A surface O atom (bonded to 2 Hf, and to Zr of the adsorbate; 0.1 Å below the adsorbate-free surface's top heavy atom) beside reacted Zr(NMe2)4 (turned into C8H26N4Zr (with H2 from the slab, on O)) on monoclinic HfO2(001) hydroxylated to 7.6 bridged OH groups/nm² (adsorbate coverage of 0.95 per nm²) was studied in HSE06 ΔSCF on r2SCAN+rVV10 geometries (remark: its lab check passed, but had no case like this; other products may be lower), where its O 1s core-level binding energy (CLBE, from the surface's pre-adsorption vacuum level, aligned to one measured peak) equals 535.40 eV and its O 1s binding energy shift relative to the substrate peak equals 0.09 eV. An O atom (in C2H6InO; bonded to H and In, and to Zn of the surface) of the adsorbed product of the step O-InEt2* + H2O → O-InEt(OH)* + C2H6 (earlier: InEt3 binds at O-H and loses Et as C2H6) on hydroxylated wz-ZnO(0001) (5.6 μ-OH nm⁻²) (adsorbate coverage of 0.92 per nm²) was studied in HSE06 ΔSCF on r2SCAN+rVV10 geometries (remark: its lab check passed, but had no case like this; the slab has an unscreened polarization field; the slab's own field lowers the top's lines by roughly 0.2 eV against the substrate's; the product may have lower forms), where its O 1s core-level binding energy (CLBE, from the surface's pre-adsorption vacuum level, aligned to one measured peak) equals 534.61 eV and its O 1s binding energy shift relative to the substrate peak equals 1.50 eV. A surface O atom (bonded to H and Zr; accepting an H bond from O; 0.8 Å above the adsorbate-free surface's top heavy atom) beside intact adsorbed BuOH on monoclinic ZrO2(-111) hydroxylated to 4.5 bridged OH groups/nm² (adsorbate coverage of 0.75 per nm²) was studied in HSE06 ΔSCF on r2SCAN+rVV10 geometries (remark: its lab check passed, but had no case like this; a bond of the surface opens), where its O 1s core-level binding energy (CLBE, from the surface's pre-adsorption vacuum level, aligned to one measured peak) equals 535.83 eV and its O 1s binding energy shift relative to the substrate peak equals 1.20 eV. Within HSE06 ΔSCF on r2SCAN+rVV10 geometries, an O atom (in OH; bonded to H, and to C of the surface; accepting an H bond from O, donating an H bond to O) of reacted H2O (split into CH4O (with CH3 from the slab, with no bond to the surface) and H (on O)) on α-cristobalite SiO2(101) with a surface OCH3 density of 4.9 nm⁻² (adsorbate coverage of 0.61 per nm²) (remark: its lab check passed, but had no case like this; other products may be lower) is found to have an O 1s core-level binding energy (CLBE, from the surface's pre-adsorption vacuum level, aligned to one measured peak) of 537.68 eV and an O 1s binding energy shift relative to the substrate peak of 0.88 eV.